optB88-vdW//rev-vdW-DF2 run on NH3* on Ru(10-15) at an EtCp precoverage of 1.8 nm⁻², supercell area of 1.69 nm² (remark: the same calculation in rev-vdW-DF2 missed its lab check on clean surfaces; the clean surface's cell may differ in width) finished: coverage-induced change in adsorption energy from the clean surface (positive if weaker) = 0.31 eV
rev-vdW-DF2 run on SiH4 adsorbate on delta-Ni2Si(100) indexed with b < a < c, Ni termination, precovered with Si at 13.4 nm⁻², supercell area of 1.05 nm² (remark: this method missed its lab check on clean surfaces; it binds differently on the clean surface) finished: coverage-induced change in adsorption energy from the clean surface (positive if weaker) = 1.41 eV
optB88-vdW//rev-vdW-DF2 run on adsorbed SiHI2 on the Si-terminated (111) surface of C54-phase TiSi2 at a CH3 precoverage of 10.3 nm⁻², supercell area of 1.36 nm² (remark: the same calculation in rev-vdW-DF2 missed its lab check on clean surfaces; the surface itself rearranges; includes a transfer of charge that depends on the cell, and is probably overstated; the layer has a lower arrangement that the search missed; may include a further rebuilding of the surface; it binds differently on the clean surface) finished: coverage-induced change in adsorption energy from the clean surface (positive if weaker) = 1.43 eV
RPBE//rev-vdW-DF2 run on CO2 on the (211) surface of iridium precovered with 5.5 oxygen atoms per nm², supercell area of 1.09 nm² (remark: the same calculation in rev-vdW-DF2 missed its lab check on clean surfaces; it binds differently on the clean surface) finished: coverage-induced change in adsorption energy from the clean surface (positive if weaker) = 0.19 eV
optB88-vdW//rev-vdW-DF2 run on Si3H8/IrSi(011) (b < a < c setting, Si-terminated) with 8.9 Cl/nm² preadsorbed, supercell area of 1.57 nm² (remark: the same calculation in rev-vdW-DF2 missed its lab check on clean surfaces; an adsorbed state may be short-lived; it may split as it lands; it binds differently on the clean surface) finished: coverage-induced change in adsorption energy from the clean surface (positive if weaker) = 0.07 eV
RPBE//rev-vdW-DF2 run on Ni(CH2CHCH2)2* on Al/Ni-terminated NiAl(110) precovered with 6.4 CH3/nm², supercell area of 0.94 nm² (remark: the same calculation in rev-vdW-DF2 missed its lab check on clean surfaces; it binds differently on the clean surface) finished: coverage-induced change in adsorption energy from the clean surface (positive if weaker) = -0.22 eV
RPBE//rev-vdW-DF2 run on Al(CH3)2 adsorbate on gamma-TiAl(110) (Al termination) precovered with Cl at 8.8 nm⁻², supercell area of 1.37 nm² (remark: the same calculation in rev-vdW-DF2 missed its lab check on clean surfaces; the surface itself rearranges; the layer rearranges into a lower form than its reference; an adsorbed state may be short-lived; the search may have missed a lower arrangement of the layer; may include a further rebuilding of the surface; the layer is metastable; it binds differently on the clean surface) finished: coverage-induced change in adsorption energy from the clean surface (positive if weaker) = 0.19 eV
r²SCAN+rVV10//rev-vdW-DF2 run on atomic H adsorbed on Co/Si-terminated CoSi(100) precovered with 0.6 iPr-dad per nm², 1.56 nm² cell, iPr-dad: 1,4-diisopropyl-1,4-diazabutadiene (remark: the same calculation in rev-vdW-DF2 missed its lab check on clean surfaces; the slab's lower magnetic state isn't used; the clean surface's cell may differ in width) finished: coverage-induced change in adsorption energy from the clean surface (positive if weaker) = -0.17 eV
optB88-vdW//rev-vdW-DF2 run on SiH2Cl adsorbed on a Ni/Si-terminated NiSi(111) slab already carrying 1.9 Me-amd per nm², 1.54 nm² cell, Me-amd: N,N'-dimethylacetamidinate (remark: the same calculation in rev-vdW-DF2 missed its lab check on clean surfaces; the layer rearranges into a higher form than its reference, and a lower one may exist; the search may have missed a lower arrangement of the layer; the clean surface's cell may differ in width) finished: coverage-induced change in adsorption energy from the clean surface (positive if weaker) = -0.02 eV
rev-vdW-DF2 run on SiH3SiH2SiH2 adsorbed on Si-terminated tetragonal MoSi2(112) precovered with 1.8 C6H6 per nm², 1.65 nm² cell (remark: this method missed its lab check on clean surfaces; an adsorbed state may be short-lived; the clean surface's cell may differ in width) finished: coverage-induced change in adsorption energy from the clean surface (positive if weaker) = 0.18 eV
rev-vdW-DF2 run on N2 adsorbed on Mo(110) precovered with 2.9 (CH3)3CN per nm², 1.75 nm² cell (remark: this method missed its lab check on clean surfaces; the clean surface's cell may differ in width) finished: coverage-induced change in adsorption energy from the clean surface (positive if weaker) = 0.12 eV
optB88-vdW//rev-vdW-DF2 run on AlH(CH3)2 adsorbed on Al/Co-terminated CoAl(110) precovered with 6.6 Cl per nm², 0.91 nm² cell (remark: the same calculation in rev-vdW-DF2 missed its lab check on clean surfaces; an adsorbed state may be short-lived; it may split as it lands) finished: coverage-induced change in adsorption energy from the clean surface (positive if weaker) = 0.49 eV
RPBE//rev-vdW-DF2 run on RhCl(CO)2 adsorbed on the Si-terminated (011) surface of MnP-type RhSi (axes b < a < c) with 7.6 I per nm² adsorbed beforehand, supercell area of 1.58 nm² (remark: the same calculation in rev-vdW-DF2 missed its lab check on clean surfaces; it may split as it lands; it binds differently on the clean surface) finished: coverage-induced change in adsorption energy from the clean surface (positive if weaker) = 1.67 eV
RPBE//rev-vdW-DF2 run on SiHCl2 on CH3-precovered (4.8 nm⁻²) Si-terminated tetragonal WSi2(112), supercell area of 1.24 nm² (remark: the same calculation in rev-vdW-DF2 missed its lab check on clean surfaces; the surface itself rearranges; the layer rearranges into a higher form than its reference, and a lower one may exist; an adsorbed state may be short-lived) finished: coverage-induced change in adsorption energy from the clean surface (positive if weaker) = 1.75 eV